DFT results

## Ba2SeS5 in C2
r2SCAN+D3(BJ) results
remark: doubtful: it includes the strain energy of another functional's geometry
enthalpy of mixing ΔH_mix from the Aea2 end members BaS3 and BaSe3: -4.899 meV atom⁻¹